DFT results

Ca2Rh3Pt (R-3m) by rev-vdW-DF2 -> electronic DOS in a window of about ±0.4 eV centered on the Fermi energy 0.860 states/eV per atom
tetragonal SnPb3S2Se2 (P4/mmm), (110) facet, 14.9 Å thick film by DFT (PBEsol) -> calculated Eg^dir 0.198 eV
monoclinic Al2CaSrO5 (Cm) by hybrid DFT (HSE06) -> formation energy from the elements -3.1 eV per atom
Hf2Zr4PtAu3Ni2Al6 (Cm) by SevenNet-l3i5 (machine-learned potential) -> G_Hill 29.41 GPa, modulus of elasticity (Hill average) 82.05 GPa, ω_max(Γ) of the simulation cell 299.7 cm^-1, ΔH_mix relative to HfZr2Pt2NiAl3 (Amm2) and HfZr2Au2NiAl3 (Amm2) 4.248 meV/atom, νH 0.395, speed of sound (longitudinal, polycrystalline) 4.277 km s⁻¹
rhombohedral ZrTeHI (R3m), 2D form, 2 monolayers by r2SCAN+D3(BJ) -> average electron effective mass 1.17 mₑ
monoclinic Zr3Sn2Se8 (C2/m), germanium-on-tin substitution, site fraction 1/4 by r2SCAN0 -> calculated maximum gap around the Fermi energy 2.074 eV, calculated energy gap between occupied and unoccupied states 2.074 eV
PdRhBaSb2, (100)-cut slab, thickness: approx. 9 Å, indexing: ordered cell, substitution: Ir for outermost Rh by DFT (PBEsol) -> work function Φ 3.9 eV
zinc-blende AlAs (F-43m), Cu substituting for Al, 1 in 16 by DFT (r2SCAN) (remark: doubtful: the moment doesn't fit the electron count, so bands are partly filled on this k-mesh) -> net spin magnetic moment per cell 0.889 Bohr magnetons, maximum local spin moment 0.192 Bohr magnetons
orthorhombic Hg2CdSeTe2 (Cmc2_1), (010) facet, 7.8 Å thick film by DFT (r2SCAN) -> calculated band-gap energy 1.2 eV
orthorhombic NiPt3 (Pmmm) by r2SCAN+rVV10 -> calculated band-gap energy 0.0 eV
Ru4Rh5 (I4/mmm), (110) surface, 11.3 Å film by DFT (r2SCAN) -> mean NN distance 2.582 Å, slab thickness between the outermost nuclei 9.457 Å, shortest interatomic distance 2.553 Å
hexagonal ZnCuAgY3Mg3 (P-6) by MS0 -> electronic DOS in a window of about ±0.4 eV centered on the Fermi energy 0.800 states/eV per atom
monoclinic Ga4Ni2Ca3 (C2/m), (010) facet, 4.3 Å thick film by PET-OMat-S (machine-learned potential) -> surface energy γ 0.8 J m-2
tetragonal SnCu2MgSe4 (P-42m), iodine-on-selenium substitution, site fraction 1/16 by DFT (PBEsol) -> energy of substitution 0.4 eV
Sn2MoHfSe8, bismuth-on-tin substitution in a sheet, site fraction 1/6 by MS1 (remark: doubtful: it includes the strain energy of another functional's geometry) -> energy of substitution 0.0 eV
cubic Pd13Te3 (Fd-3m) by PET-OMat-S (machine-learned potential) -> formation energy from the elements -0.2 eV per atom
Sn3Ge4C (P3m1), (11-20) surface, 10.1 Å film by DFT (r2SCAN) -> electronic DOS in a window of about ±0.2 eV centered on the Fermi energy 0.272 states/eV per atom
trigonal CdCrO6I (P312) by DFT (PBEsol) (remark: not the ground state) -> formation energy from the elements -1.1 eV per atom
L12 InMg3 (Pm-3m) by DFT (r2SCAN) -> volume 22 Å^3/atom
rhombohedral Al2PtSr (R-3m) by PET-OMat-S (machine-learned potential) -> formation energy from the elements -0.7 eV per atom
monoclinic In8Te3Se4S (Pm), neutral oxygen in an interstitial position, 32 atoms/cell by PBEsol0+SOC -> calculated maximum gap around the Fermi energy 1.648 eV, calculated energy gap between occupied and unoccupied states 1.648 eV
delafossite CuLaO2, indium-on-copper substitution, site fraction 1/8 by hybrid DFT (HSE06) -> calculated maximum gap around the Fermi energy 1.761 eV, calculated energy gap between occupied and unoccupied states 1.761 eV
CaCuO2 (Cmcm) by DFT (r2SCAN) -> electronic DOS in a window of about ±0.2 eV centered on the Fermi energy 0.170 states/eV per atom
PdAuIn2 (P4/mmm), (110) surface, 4.7 Å film by DFT (r2SCAN) -> calculated band-gap energy 0.0 eV